{"compound": "hcp Sr", "space_group": "P63/mmc", "system": "(10-10) surface, 3.6 Å film", "method": "r2SCAN", "mean distance to the nearest neighbour [Å]": 4.236, "distance between the film's outermost nuclei [Å]": 0.711, "shortest distance between two atoms [Å]": 4.236}